Simulation summary

crystal; case; functional; remark; initial-state zinc 1s core-electron binding energy minus its mean value in the film without defects [eV]; change in the atom's initial-state Zn 1s binding energy on introducing the defect [eV]
amorphous InGaZnO4 of low density (5.24 g/cm³); "Zn atom (bonded to 4 O; 2.47 Å from the defect) at interstitial H (charge +1; as a hydroxyl; nearest metals Ga at 2.3 Å, Zn at 2.5 Å, In at 2.6 Å, Ga at 2.8 Å and Zn at 3.4 Å)"; r2SCAN; "not checked against measurements; a learned potential made the glass; includes a lasting rearrangement of the glass; without the cell's charged background, about 0.2 eV higher per unit of positive charge; with the core hole its sign may differ"; -0.11; 0.13